DFT results

Calculations on a Hf atom (bonded to 6 O at 2.04 to 2.47 Å and 1 H at 2.05 Å; bonded to the added H; 2.9 Å into the monoclinic HfO2(001) from the electrode's outer plane) at interstitial H (1.8 Å into the monoclinic HfO2(001) from the electrode's outer plane) in a stack of m-phase HfO2(001) contacted on both sides by Ti3AlC(001) with LAK ΔSCF on r2SCAN geometries (remark: atoms' shifts narrowly missed their lab check; one small model of the interface; the stack's own moments are left out; a final state screened by an electron from the metal, up to 1 eV under the poorly screened one; the oxide's binding energies are probably too high) yield a difference of the Hf 4f binding energy from that of gaseous HfF4 (the solid's counted from the Fermi level, and the gas's from the vacuum level) of -8.44 eV.

With r2SCAN ΔSCF, we obtain for a Hf atom (bonded to 5 O at 2.10 to 2.23 Å, 1 F at 2.17 Å and 1 W at 3.74 Å; bonded to the added F; 2.6 Å into the orthorhombic Hf0.5Zr0.5O2 from the electrode's outer plane that the polarization points towards) at F on O's site (2.1 Å into the orthorhombic Hf0.5Zr0.5O2 from the electrode's outer plane that the polarization points towards) in a stack of orthorhombic Hf0.5Zr0.5O2 between W(001) electrodes (remark: atoms' shifts narrowly missed their lab check; one small model of the interface; a final state screened by an electron from the metal, up to 1 eV under the poorly screened one; the oxide's binding energies are probably too high) a difference of the Hf 4f binding energy from that of gaseous HfF4 (the solid's counted from the Fermi level, and the gas's from the vacuum level) of -8.81 eV.